Q: What does r²SCAN give for WHf3O8 (P-4m2)?
A: The ρ_calc is 10.98 g cm⁻³, the mean nearest-neighbour (NN) spacing is 2.057 Å, the a is 3.556 Å, the cell parameter along the c axis is 10.13 Å and the average of the 4 shortest interatomic distances from the W site is 2.036 Å.

Q: What does PBEsol give for Pt4Co2Ni5 (Cm)?
A: The ρ_calc is 14.66 g cm⁻³, the mean nearest-neighbour (NN) spacing is 2.491 Å, the a is 13.19 Å, the cell parameter along the b axis is 3.683 Å, the cell parameter along the c axis is 5.747 Å and the ∠(a, c) of the conventional cell is 104.7 °.

When GdC2 (I4/mmm) is measured, the density is 6.94 g/cm³ (X-ray density).
Task: estimate the PBEsol result for GdC2 (C2/m).
Answer: ρ_calc 7.608 g cm⁻³, mean nearest-neighbour (NN) spacing 1.687 Å, a 5.145 Å, cell parameter along the b axis 5.098 Å, cell parameter along the c axis 6.157 Å and ∠(a, c) of the conventional cell 101.5 °

Q: What does r²SCAN give for Sb2B2P3As (P3m1)?
A: The ρ_calc is 4.840 g cm⁻³, the mean nearest-neighbour (NN) spacing is 2.190 Å, the a is 3.174 Å, the cell parameter along the c axis is 17.03 Å and the average of the 4 shortest interatomic distances from the Sb site is 3.029 Å.

Q: What does PBEsol give for Ga4Co8NbTa3 (Pm-3m) (collinear AFM, moments changing sign from one (110) plane to the next)?
A: The ρ_calc is 11.41 g cm⁻³ and the mean nearest-neighbour (NN) spacing is 2.539 Å.

Task: estimate the r²SCAN result for Sc6S (P-31m).
Answer: ρ_calc 3.005 g cm⁻³, mean nearest-neighbour (NN) spacing 2.492 Å, a 5.925 Å, cell parameter along the c axis 5.485 Å and average of the 6 shortest interatomic distances from the S site 2.492 Å

Task: estimate the r²SCAN result for VZr3Sb2As2 (P-6m2).
Answer: ρ_calc 6.939 g cm⁻³, mean nearest-neighbour (NN) spacing 2.710 Å, a 3.930 Å, cell parameter along the c axis 25.68 Å and average of the 6 shortest interatomic distances from the V site 2.665 Å

Q: What does r²SCAN give for SnZnO3 (P4/mbm)?
A: The ρ_calc is 6.556 g cm⁻³, the mean nearest-neighbour (NN) spacing is 2.062 Å, the a is 5.515 Å, the cell parameter along the c axis is 3.865 Å and the average of the 8 shortest interatomic distances from the Zn site is 2.527 Å.

Task: estimate the HSE06+D3 result for CBrAs (R3m).
Answer: ρ_calc 2.736 g cm⁻³, mean nearest-neighbour (NN) spacing 1.698 Å, a 6.983 Å, cell parameter along the c axis 7.195 Å and mean first-shell distance at the As site 1.656 Å

Task: estimate the r²SCAN result for PbW3Ta2 (Cmmm).
Answer: ρ_calc 17.62 g cm⁻³, mean nearest-neighbour (NN) spacing 2.812 Å, a 4.535 Å, cell parameter along the b axis 13.70 Å, cell parameter along the c axis 3.398 Å and average of the 14 shortest interatomic distances from the Pb site 3.041 Å

Task: estimate the HSE06+D3 result for C14H24Ge2 (C2/m).
Answer: ρ_calc 1.394 g cm⁻³, mean nearest-neighbour (NN) spacing 1.135 Å, a 14.10 Å, cell parameter along the b axis 10.62 Å, cell parameter along the c axis 5.619 Å and ∠(a, c) of the conventional cell 107.2 °

Task: estimate the r²SCAN result for CTi2 (P-3m1).
Answer: ρ_calc 4.491 g cm⁻³, mean nearest-neighbour (NN) spacing 2.113 Å, a 3.059 Å, cell parameter along the c axis 4.915 Å and average of the 3 shortest interatomic distances from the Ti site 2.113 Å